* β-Si3N4(0001) terminated with 6.0 NH2 and 6.0 NH groups per nm², reaction Fe(CO)5 → Fe(CO)4* + CO (neutral ligand's displacement), surface cell area 1.50 nm²: transition-state theory on HSE06-D3(BJ)//r2SCAN+rVV10 (remark: not checked against measurements) log10 of the gas-surface reaction rate in s⁻¹ per free site at a reactant gas pressure of 1 Torr and 100 °C -14.2, log10 of the gas-surface reaction rate in s⁻¹ per free site at a reactant gas pressure of 1 Torr and 200 °C -10.9, log10 of the gas-surface reaction rate in s⁻¹ per free site at a reactant gas pressure of 1 Torr and 300 °C -8.7, log10 of the gas-surface reaction rate in s⁻¹ per free site at a reactant gas pressure of 1 Torr and 400 °C -7.1, log10 k_ads→TS (k in s⁻¹) at 100 °C -8.1, log10 k_ads→TS (k in s⁻¹) at 200 °C -3.6
* F-adsorbed W(100) (θ = 30.0 F/nm², initially adsorbate-free surface), surface unit cell of 0.80 nm²: r2SCAN+rVV10 (remark: a rebuilt layer, which a real surface needn't reach; from a provisional projection; r2SCAN+rVV10's magnetism here may be an artefact) average F–W ICOHP of added F bonded to 2 W -3.00 eV, average covalent bond order ICOBI between F and W for newly added F bonded to 2 W 0.32
* gas-phase reaction Al(C2H5)2I + HI → Al(C2H5)I2 + C2H6: ωB97M-V//ωB97X-D3(BJ) enthalpy change from reactants to products at 298 K -149.6 kJ mol⁻¹, ΔrG(100 °C, 1 bar) -152.4 kJ mol⁻¹, ΔrG(200 °C, 1 bar) -153.1 kJ mol⁻¹, ΔrG(300 °C, 1 bar) -153.6 kJ mol⁻¹, ΔrG(400 °C, 1 bar) -153.9 kJ mol⁻¹
* bare Re(0001), ordered monolayer of the thiol C6H6S (R-SH → RS* + ½ H2, R = phenyl), 5.08 molecules per nm², 2 per cell: BEEF-vdW on rev-vdW-DF2 geometries (remark: not checked against measurements) energy change per molecule on reaction of the gas with the uncoated surface (negative if energy is released) -1.69 eV, bare-substrate work function 5.24 eV
* a shorted capacitor of polar (Pca21) ZrO2 (001) between RuAl(110) electrodes, 8 cation planes thick, CsCl-type RuAl strained to fit the film, abrupt single-domain model, polarization counted from cubic fluorite, polarized from bottom to top, with one O moved from the film's outermost layer into the electrode at the bottom interface, one per 80 Å², neutral cell: LDA on r2SCAN+rVV10 geometries (remark: the same calculation in r2SCAN+rVV10 missed its lab check) O transfer energy from the film into the electrode 2.23 eV
* Si(CH3)2(OH)–OSi(OH)3 + HF2⁻(aq) (Si–O cleavage, low-k SiCOH cluster model), 3 additional explicit H₂O, etchant at 1 mol L⁻¹, associative reaction path: PBE0-D3(BJ)/SMD//B3LYP-D4 (remark: this method missed its lab check; no saddle was found, so a constrained structure stands in for it) ΔG(TS2, Si–O cleavage + H transfer) vs. separated reactants at 25 °C 75.5 kJ mol⁻¹
* ordered Hf0.5Zr0.5O2 [Pc], complex of a Ti atom occupying a Hf lattice site and interstitial H, polar orthorhombic phase, Hf and Zr in alternate (001) planes, charge 0, C1 symmetry, local vibrational mode: the 3rd highest of 3, a bend or wag of H across its bond to O: r2SCAN (remark: may lie within the host's longitudinal optical band) fraction of the mode's kinetic energy localized on the defect's H atom 0.72, fractional contribution to the kinetic energy of the mode from one oxygen atom located 0.97 Å from the defect hydrogen 0.08
* a-InGaO (In:Ga = 1:2), O atom (bonded to 2 In and 1 Ga; 3.89 Å from the defect) at an O vacancy (charge 0; the missing O was bonded to 3 Ga; nearest metals Ga at 1.5 Å, In at 2.2 Å, Ga at 2.8 Å, Ga at 2.9 Å and Ga at 3.4 Å): r2SCAN (remark: not checked against measurements; a learned potential made the glass; with the core hole its sign may differ) initial-state oxygen 1s core-electron binding energy minus its mean value in the film without defects -0.45 eV, initial-state O 1s core-level binding energy shift relative to the same atom in the defect-free structure -0.28 eV
* bare Pd(111), O atom (bonded to C, and to Pd of the surface; accepting an H bond from O) of intact adsorbed acetylacetone (enol), coverage 0.95 per nm²: PBEsol ΔSCF on r2SCAN+rVV10 geometries (remark: its lab check passed, but had no case like this) O 1s core-level binding energy (CLBE, Fermi-level reference, aligned to one measured peak) 530.42 eV
* CpHf(N(CH3)2)3 on Hf/N-terminated HfN(100): detailed balance with unit sticking on optB88-vdW//rev-vdW-DF2 (remark: the same calculation in rev-vdW-DF2 missed its lab check on binding energies; some starts fell apart, so it may be short-lived) log10 of the thermal desorption rate constant k_des in s⁻¹ at 200 °C -4.7, log10 of the thermal desorption rate constant k_des in s⁻¹ at 300 °C 0.0, log10 of the thermal desorption rate constant k_des in s⁻¹ at 400 °C 3.3
* nitrided GeO2 film on the Ge(001) substrate, O atom (bonded to 2 Ge at 1.74 to 1.77 Å with an angle of 128°; 3.2 Å from the defect's centre; 0.6 Å into the amorphous GeO2 from the interface) at a Ge dangling bond (backed by three Ge) with added F (charge 0; 0.7 Å into the Ge from the interface) in a stack: HSE06 (remark: one small model of the interface) q_IAO(O) in the ground state -0.82 e
* ordered AlSb0.125As0.875 [F-43m], Au atom occupying an Al lattice site, ordered alloy, 16e site, 3 As + 1 Sb neighbours at a mean 2.49 Å: DD-RSH-CAM (remark: this charge state isn't settled) dNN(Au–As) at q = +1 2.49 Å, off-center displacement of Au (charge state +1) 0.17 Å, dNN(Au–As) at q = 0 2.49 Å, off-center displacement of Au (charge state 0) 0.20 Å, dNN(Au–As) at q = -1 2.51 Å, off-center displacement of Au (charge state -1) 0.19 Å
* the reaction IrCl(CO)3* → Ir(CO)3* + Cl* on Ir(111) precovered with 5.8 CH3 per nm², 1.03 nm² cell: harmonic transition-state theory on RPBE//rev-vdW-DF2 (remark: an adsorbed state may be short-lived; no saddle, as the path falls straight to the products; may be too fast, as any rise to the separated fragments isn't counted; the reactant is unbound in this method, so this means little) log10 of the forward rate constant in s⁻¹ at 200 °C 11.1, log10 of the forward rate constant in s⁻¹ at 300 °C 11.4, log10 of the forward rate constant in s⁻¹ at 400 °C 11.6
* bare rutile GeO2(110), etch step *GeBr2 + HBr(g) → *GeBr2-Br + H (on 1 O) (HBr splitting its H-Br bond; once the site has reacted with 2 HBr), 1.07 nm² cell: HSE06-D3(BJ)//r2SCAN+rVV10 (remark: not checked against measurements; an adsorbed atom ends beneath the surface; other bonds change too; sensitive to the slab's thickness) ΔE of the same dissociation, separated reactants to lowest-energy product found, bonding not necessarily as in the equation -1.40 eV
* A-type La2O3, C atom occupying a La lattice site, total magnetic moment 1 μB for q = +2 and 0 μB for q = +1: HSE06 (remark: the same atoms are lower as another defect; from an extrapolated curve; such barriers missed their lab check, and real ones can be far lower) non-radiative electron-capture barrier by Marcus theory, starting from charge state +2 2.09 eV
* gas-phase reaction MoO2Br2 + CH3C(O)OH → MoO2(CH3C(O)O)Br + HBr: ωB97X-D3(BJ) entropy change from separated reactants to the transition state on the singlet potential energy surface at 298 K and 1 bar -175.7 J/(mol K), zero-point energy correction to the activation enthalpy from separated reactants (singlet pathway) -8.8 kJ mol⁻¹
* a-InZnO (In:Zn = 1:1), O atom (bonded to 3 In and 1 Zn; 3.12 Å from the defect) at interstitial H (charge +1; as a hydroxyl; nearest metals Zn at 2.2 Å, In at 2.6 Å, In at 2.7 Å, In at 2.7 Å and In at 2.9 Å): HSE06 on r2SCAN geometries (remark: such values missed their lab check; a learned potential made the glass) ¹⁷O quadrupolar coupling constant C_Q -1.95 MHz
* diamond-cubic Ge, complex of a Bi substitutional and interstitial F, most stable configuration of each charge state: HSE06 formation energy relative to the unstrained crystal at -1.5% hydrostatic volume strain, defect charge 0 166 meV, formation energy relative to the unstrained crystal at +1.5% hydrostatic volume strain, defect charge 0 -160 meV, E_f(ε) − E_f(0) for charge state q = 0, biaxial strain ε = -2% in the (001) plane, most favorable orientation 290 meV, E_f(ε) − E_f(0) for charge state q = 0, biaxial strain ε = +2% in the (001) plane, most favorable orientation -277 meV, change in defect formation energy at -1% strain under uniaxial stress along [110] for charge state 0, most favorable orientation 64 meV, change in defect formation energy at +1% strain under uniaxial stress along [110] for charge state 0, most favorable orientation -74 meV
* amorphous InGaZnO4 (cooled at 3 K/ps), O atom (bonded to 3 Ga; 3.56 Å from the defect) at an O vacancy with one H 3.7 Å away (charge -1; as H on metal; the missing O was bonded to 1 In, 1 Ga and 2 Zn; the metals nearest to the vacant site are Ga at 1.2 Å, Ga at 1.7 Å, Ga at 2.8 Å, Zn at 3.0 Å and In at 3.3 Å): r2SCAN (remark: such values missed their lab check; a learned potential made the glass; it may ionize in a larger cell; metals trap two of the electrons, and in HSE06 such forms are almost never as stable as charge +1) ¹⁷O quadrupolar coupling constant C_Q 3.69 MHz, EFG tensor asymmetry 0.84
* Bi1 Sb1 Te3 [P2/m], interstitial H, alloy with an ordered atomic arrangement: HSE06 dNN(H–Te) at q = +1 1.83 Å, dNN(H–Sb) at q = -1 1.73 Å
* ordered Ga0.75Al0.25P [P-43m], Ir atom occupying an Al lattice site, alloy with an ordered atomic arrangement: r2SCAN with HSE06 band edges (remark: spin-orbit coupling matters here, and is left out; less sure for a partly filled d or f shell; a lower state may be missing) (+2/+1) defect level above the top of the valence band 0.31 eV, (+2/+1) defect level below the bottom of the conduction band 1.97 eV, (+1/-1) defect level above the top of the valence band 1.10 eV, (+1/-1) defect level below the bottom of the conduction band 1.19 eV
* (001)-oriented tetragonal P4mm PbTiO3 sandwiched between SrO-terminated SrRuO3(001) (bottom) and Al(001) (top), with the electrodes shorted, 17 cation planes, TiO2-terminated, cubic perovskite SrRuO3 and fcc Al electrodes strained to the film, abrupt single-domain model, P down after spontaneous switching from P up: PBEsol on r2SCAN+rVV10 geometries (remark: not checked against measurements; an electrode reconstructed; carriers spilled into the film in r2SCAN+rVV10, so barriers and fields reflect a pinned band edge, not the interface) electric field across the film thickness (negative when opposing the polarisation) 0.0 MV/cm
* Cl-covered Si0.5Ge0.5(100)(2×1) (two Cl per dimer, one on each atom), one impact of a neutral 5 eV H atom, normal-incidence trajectory, lateral offset 0.53 Å from Cl (2.0 Å above top) and 1.22 Å from Ge (at top), T = 0 K, depths from the top host atom (positive into the slab): r2SCAN molecular dynamics (remark: one trajectory, not a mean) projectile depth position (t = 0.3 fs) -4.95 Å, projectile depth position (t = 2.3 fs) -4.32 Å, projectile depth position (t = 4.4 fs) -3.69 Å, projectile depth position (t = 6.4 fs) -3.06 Å, projectile depth position (t = 7.5 fs) -2.82 Å, projectile depth position (t = 9.3 fs) -2.79 Å
* Ge on the Si site near the interface of SiO2 on Si3N4, a-SiO2 side, 0.9 Å from interface 2, local coordination 1 N + 3 O: HSE06 (remark: one site in one model; this method missed its lab check; includes rebonding) offset ΔQ of the potential energy minima in the configuration coordinate diagram, 0/-2 9.6 amu^½ Å
* bixbyite In2O3, complex of a missing In atom and interstitial F, indium site having 6 oxygen neighbours, mean distance 2.19 Å, excess of spin-up over spin-down worth 2 μB at charge 0 and 1 μB at charge -1: r2SCAN (remark: the same atoms are lower as another defect; one charge is never the lowest (negative U)) generalized coordinate change ΔQ, charge states 0/-1 3.72 amu^½ Å, largest atomic displacement between the 0 and -1 charge states 0.48 Å
* IrO2 [P42/mnm], Na migration by the vacancy mechanism, on Ir's site, paired with a vacancy of Ir, rich limits set by the pure elements or spontaneous vacancies, ignoring other compounds: optB86b-vdW on r2SCAN geometries (remark: the same calculation in r2SCAN missed its lab check; a structure wasn't relaxed in its final electronic state; a saddle isn't fully relaxed; diffusion in real samples may be far faster) Q with thermal equilibrium vacancies (Ir-rich limit) 6.89 eV, Q with thermal equilibrium vacancies (O-rich limit) 4.05 eV
* monoclinic HfO2 [P21/c], complex of a Nb atom occupying a Hf lattice site and a Sn atom occupying a Hf lattice site, charge -2, spin 1/2, about C1 symmetry, nucleus: Hf with 7 O at 2.06 to 2.26 Å, 3.42 Å from the atom with the most spin: HSE06 (remark: hardly checked against measurements for such a metal; the isotropic part lacks core polarization) smallest-magnitude principal value of the ¹⁷⁷Hf hyperfine tensor 6.62 MHz, principal component of A(¹⁷⁷Hf) with the second-largest magnitude 6.92 MHz, largest-magnitude principal value of the ¹⁷⁷Hf hyperfine tensor 7.26 MHz
* dimerized Si(100) (2×1) with a monolayer of Cl, one on each dimer atom, O atom (in C4H11O3P; bonded to P, and to Si of the surface) of reacted BuPO3H2 (bonded to the surface, from which Cl came loose), θ = 0.42 nm⁻²: PBEsol ΔSCF on r2SCAN+rVV10 geometries (remark: its lab check passed, but had no case like this; other products may be lower) O 1s core-level binding energy (CLBE, from the surface's pre-adsorption vacuum level, aligned to one measured peak) 538.45 eV
* C [Fd-3m], Ru on C's site, charge -1, spin 1/2, about C3v symmetry, nucleus: C with 4 C at 1.52 to 1.55 Å, 4.03 Å from the atom with the most spin, mean of 3 alike: PBEsol on HSE06 geometries ¹³C Fermi contact term a 18.0 MHz, anisotropic ¹³C HFC A_aniso (A∥ = A_iso + 2A_aniso) 1.02 MHz, net spin within the atom's Voronoi cell 0.010 electrons
* polar orthorhombic ZrO2, interstitial Si: r2SCAN (remark: the guest may have taken a host atom's site) net atomic charge of Si from Bader analysis, defect charge state -4 -1.01 e
* bilayer of GaSe-type GaInS2 (S-In-Ga-S from the bottom) on HfSe2 midway between AbC AccA and AbC BaaB stacking, stacking listed bottom to top, anions in uppercase, layers strained to a common in-plane lattice constant: rev-vdW-DF2 (remark: not checked against measurements; sensitive to the choice of valence shells) energy relative to AbC AccA stacking 20.22 meV per unit cell, spacing of the atomic planes bounding the van der Waals gap 3.149 Å
* (01-12) face of α-AlF3 after addition of one AlF3 formula unit, ligand transfer F* + B(CH3)3 → CH3* + BF(CH3)2, which hands CH3 to the added Al atom (originally bonded to 5 F), surface unit cell of 1.92 nm²: RPBE//r2SCAN+rVV10 (remark: r2SCAN+rVV10 missed its lab check on barriers; a higher saddle may lie on the way; the saddle covers only a later part of the step; the saddle covers only part of the step) activation energy of the reverse reaction, measured from the adsorbed products 0.54 eV